Computed values

Au2InAsSe4 in P1 by HLE17 → reciprocal of the direction-averaged inverse hole effective mass 0.798 mₑ
Lu4Se5S in Pm by LMBJ → reciprocal of the direction-averaged inverse hole effective mass 1.121 mₑ